Computed values

Within r2SCAN+rVV10, the monoclinic WOSe₃ (001) surface [C2/c] is found to have a surface energy of 0.28 J/m².
Within r²SCAN, monoclinic Ag₂Cs₂GeS₄ [P2/c] is found to have a net moment of 0.00 μB per atom.
GaSb, doped with 10^19.3 cm⁻³ Zn, grown at 700 °C with anion share 0.5 was studied in r2SCAN, where its log10 of the holes per cm³ equals 19.35, its acceptor level equals 0.0106 eV, its log10 of the compensating charge per cm³ equals 12.73 and its supersaturation equals -0.767 eV.
Within LDA, CN/Ge(111) under +0.7% strain is found to have a grafting energy of 0.276 eV per site, an ionisation potential of 8.81 eV and an electron affinity of 8.81 eV.
Within r2SCAN+rVV10, vacancy-ordered double perovskite HfCs₂Cl₆ is found to have a net moment of 0.00 μB per atom.
GeO₂ doped to 10^15 cm⁻³ with gallium and grown at 1300 °C in 10^0 bar of hydrogen with the anion chemical potential a fraction 1 of the way from the anion-poor to the anion-rich limit was studied in r2SCAN (remark: hydrogen from H2 or its compound with the anion, whichever gives it the lower chemical potential), where its Fermi level at 300 K equals 0.276 eV, its acceptor level equals 0.112 eV, its log10 of the compensating charge per cm³ equals 13.2, its log10 of the solubility per cm³ equals 20.78 and its supersaturation equals -2.80 eV.
the cubic Sn₃Ca (111) surface [Pm-3m] was studied in PBE, where its work function equals 3.62 eV.
threefold-coordinated F in 2.1 nm HfO₂ on 1.6 nm SiO₂ with a +0.25 V dipole was studied in HSE06 trap levels in a multiphonon trap-assisted tunnelling and Tsu-Esaki device model, where its log10 of the gate leakage in A/cm² equals -4.71.